First-principles data

ωB97M-V with measured sublimation enthalpies run on reaction Ru(C2H5)Cp(CO)2(g) + 2 H2(g) → Ru(s) + 7/2 C2H4(g) + 2 CO(g) (remark: this method missed its lab check) finished: enthalpy of reaction at 298 K = 1.38 eV
ωB97M-V with measured sublimation enthalpies run on overall ALD reaction Mo(PF₃)₆(g) + 18 H₂(g) → Mo(s) + 6 PH₃(g) + 18 HF(g) (remark: this method missed its lab check) finished: enthalpy of reaction at 298 K = 11.23 eV
ωB97M-V with measured sublimation enthalpies run on reaction RhH(PF3)4(g) + 4 O3(g) → Rh(s) + 4 POF3(g) + 1/2 H2(g) + 4 O2(g) (remark: this method missed its lab check) finished: enthalpy of reaction at 298 K = -17.64 eV
ωB97M(2) with measured sublimation enthalpies and rev-vdW-DF2's formation energy of the solid run on reaction 3 [Al(N(CH3)2)3]2(g) + 4 Ti(CH3)Cl3(g) → TiAl2(s) + 4 Al(N(CH3)2)2(CH3)(g) + 3 TiCl4(g) + 10 CH3NCH2(g) + 5 H2(g) (remark: the same calculation in ωB97M-V missed its lab check) finished: enthalpy of reaction at 298 K = 18.21 eV
ωB97M(2) with measured sublimation enthalpies and rev-vdW-DF2's formation energy of the solid run on reaction 3 [AlH(CH3)2]2(g) + 1/2 [ScBr3]2(g) → Al3Sc(s) + 3 Al(CH3)2Br(g) + 6 CH4(g) (remark: the same calculation in ωB97M-V missed its lab check) finished: enthalpy of reaction at 298 K = -1.84 eV
ωB97M-V with measured sublimation enthalpies and rev-vdW-DF2's formation energy of the solid run on reaction Ti(N(CH3)2)4(g) + Al(CH3)3(g) + 7/2 H2(g) → TiAl(s) + 4 HN(CH3)2(g) + 3 CH4(g) (remark: this method missed its lab check) finished: enthalpy of reaction at 298 K = -1.46 eV
ωB97M(2) with measured sublimation enthalpies and rev-vdW-DF2's formation energy of the solid run on the reaction MoO2Br2(g) + 5 SiH3CH3(g) → MoSi2(s) + SiBr2(g) + 2 SiO(g) + 15/2 H2(g) + 5 CH3(g) (remark: the same calculation in ωB97M-V missed its lab check) finished: enthalpy of reaction at 298 K = 11.34 eV
ωB97M-V with measured sublimation enthalpies and rev-vdW-DF2's formation energy of the solid run on reaction TaF₅(g) + 13/4 Si₃H₈(g) → TaSi₂(s) + 5/4 SiF₄(g) + 13/2 SiH₄(g) (remark: this method missed its lab check) finished: enthalpy of reaction at 298 K = -4.49 eV
ωB97M(2) with measured sublimation enthalpies run on reaction Ir(EtCp)(chd)(g) + 9/2 H2(g) → Ir(s) + 13/2 C2H4(g), chd: 1,3-cyclohexadiene (remark: the same calculation in ωB97M-V missed its lab check) finished: enthalpy of reaction at 298 K = 2.39 eV
ωB97M-V with measured sublimation enthalpies and rev-vdW-DF2's formation energy of the solid run on reaction RuH2(PF3)4(g) + 1/2 [AlCl3]2(g) + 1/2 H2(g) → RuAl(s) + 4 PF3(g) + 3 HCl(g) (remark: this method missed its lab check) finished: enthalpy of reaction at 298 K = 4.48 eV
CCSD(T) with measured sublimation enthalpies and rev-vdW-DF2's formation energy of the solid run on reaction Ti(N(CH3)2)2Cl2(g) + 11/3 Al(C2H5)3(g) → Al3Ti(s) + 2/3 AlCl3(g) + 2 CH3NCH2(g) + 11 C2H4(g) + 13/2 H2(g) finished: enthalpy of reaction at 298 K = 10.29 eV
CCSD(T) with measured sublimation enthalpies and rev-vdW-DF2's formation energy of the solid run on the reaction Ni(CH2CHCH2)Cp(g) + 23 Al(CH3)2Cl(g) → NiAl3(s) + 17/2 AlCp(g) + 23/2 Al(CH3)Cl2(g) + 71/2 H2(g) finished: enthalpy of reaction at 298 K = 23.26 eV
ωB97M-V with measured sublimation enthalpies and rev-vdW-DF2's formation energy of the solid run on reaction Co(acac)2(g) + SiCl4(g) + 3 H2(g) → CoSi(s) + 2 CH2CCHCCH(g) + 4 HCl(g) + 4 H2O(g), acac: acetylacetonate (remark: this method missed its lab check) finished: enthalpy of reaction at 298 K = 8.92 eV
ωB97M-V with measured sublimation enthalpies and rev-vdW-DF2's formation energy of the solid run on reaction Co(acac)2(g) + 2 SiH2I2(g) → CoSi2(s) + 3 C2H2(g) + 4 CO(g) + 6 H2(g) + 2 I2(g), acac: acetylacetonate (remark: this method missed its lab check) finished: enthalpy of reaction at 298 K = 12.06 eV
CCSD(T) with measured sublimation enthalpies and rev-vdW-DF2's formation energy of the solid run on reaction RuH2(PF3)4(g) + SiCl4(g) + H2(g) → RuSi(s) + 4 PF3(g) + 4 HCl(g) finished: enthalpy of reaction at 298 K = 3.96 eV
ωB97M-V with measured sublimation enthalpies and rev-vdW-DF2's formation energy of the solid run on reaction Co(iPr-dad)2(g) + Al(CH3CH(CH2)CH3)3(g) → CoAl(s) + 8 CH3CCH(g) + 4 HCN(g) + 23/2 H2(g), iPr-dad: 1,4-diisopropyl-1,4-diazabutadiene (remark: this method missed its lab check) finished: enthalpy of reaction at 298 K = 23.21 eV